PET-OMat-S+D3(BJ) (machine-learned potential) predicts that LiH3O2 in C2/m (+0.75% biaxial strain in the (001) plane) has an E(ε) − E(0) of 0.132 meV per atom and an average in-plane stress (tensile positive) of 0.373 GPa.